Simulation summary

Formula	Symmetry	Case	Theory	Remark	Result	experiment
ZrTi2N3	P-3m1	neutral Zr vacancy, 48-atom cell, from the pure elements	SOGGA11	doubtful: it includes the strain energy of another functional's geometry	formation energy 3.50 eV	-
SrPtCuGa₂	No. 67	Ge_Ga center (5-fold site), substituted fraction x = 1/12	r²SCAN	-	density of states within about 0.4 eV of the Fermi level 0.443 states/eV per atom	-
ordered Cd₀.₂Zn₀.₈Se₀.₂Te₀.₈	No. 160	-	GGA-PBEsol	-	volume 27.9 Å³ per atom	-
TaNiSi	No. 166	(101̄1) face, slab thickness = 6.6 Å	HSEsol	-	calculated band gap 0.00 eV	-
InFe2Co9N3	P-3m1	-	N12	doubtful: it includes the strain energy of another functional's geometry	energy of mixing from FeCo3N and InCo3N in the Pm-3m structure 1.011 meV/atom	-
CoNi3	P-6m2	(11-20) surface, 3.7 Å film	PBEsol+DMFT	-	largest lasting moment of a d shell in the paramagnet 1.694 μB; largest instantaneous moment of a d shell 1.910 μB	-
Pt5AgZn4	P4/mmm	neutral Ag-on-Pt antisite (site 3 of 3), 40-atom cell	r²SCAN+SOC	-	density of states within about 0.4 eV of the Fermi level 0.242 states/eV per atom	-
RhIn₄	No. 10	neutral In_Rh center, simulation box of 30 atoms	GGA-PBEsol	-	density of states within about 0.4 eV of the Fermi level 0.479 states/eV per atom	-
ThRh₂B₂C	No. 139	N_B center, substituted fraction x = 1/10	r²SCAN	-	substitution energy 2.61 eV	-
Ba₂SiTeS₃	No. 9	-	LDA	doubtful	hole mass (harmonic mean over directions) 0.578 m_e	-
Pb2CdSeTe2	P3m1	neutral O interstitial, 24-atom cell	r²SCAN	-	largest shift of a host atom 0.717 Å	-
Ta₃W₂Ru	No. 123	(110) face, slab thickness = 6.8 Å	r²SCAN+SOC	-	density of states within about 0.2 eV of the Fermi level 0.905 states/eV per atom	-
TiV₂Si₆	No. 21	Cr_V center, substituted fraction x = 1/8	r²SCAN	-	density of states within about 0.4 eV of the Fermi level 0.363 states/eV per atom	-
Sr₃Ta₂TiO₉	No. 164	N_O center (next to 2 Ta), 3.7% N doping	r²SCAN	-	lattice constant a 5.648 Å; lattice constant c 6.923 Å; mean distance from the doped site to its 2 nearest neighbours 1.968 Å; change in volume per atom -0.027 %	-
BaPt4Al6	P-6m2	neutral Al vacancy (11-fold site), 33-atom cell	MS1	-	density of states within about 0.4 eV of the Fermi level 0.381 states/eV per atom	-
MnCoPtGa	F-43m	-	PBEsol+DMFT	-	largest lasting moment of a d shell in the paramagnet 3.665 μB; largest instantaneous moment of a d shell 3.803 μB	-
MgTi₄N₅	No. 71	(001) face, slab thickness = 7.5 Å	BEEF-vdW	-	density of states within about 0.2 eV of the Fermi level 0.643 states/eV per atom	-
Cu2MoSe4	P-42m	sheet, 2 layers	LAK	-	calculated band gap 1.09 eV	-
InCrBF₆	No. 1	-	r²SCAN	-	largest spin moment on one atom 3.179 μB	-
Pt₅In₂	No. 66	-	HSE	-	calculated band gap 0.00 eV	-
RbScO₂	No. 122	Ti_Sc center, substituted fraction x = 1/8	r²SCAN	-	net spin moment of the cell 1 μB; largest spin moment on one atom 0.533 μB	-
Sr₂NbN₃	No. 15	-	r²SCAN	-	calculated widest gap near the Fermi level 2.704 eV; calculated gap between filled and empty levels 2.704 eV	-
YSc₄N₅	No. 87	(100) face, slab thickness = 7.2 Å	r²SCAN	-	surface energy 1.72 J/m²	-
TiCo₂Sn	No. 123	-	r²SCAN	-	net magnetic moment 0.51 μB per atom	TiCo2Sn (L2_1 Heusler, Fm-3m): saturation moment per atom = 0.5 μB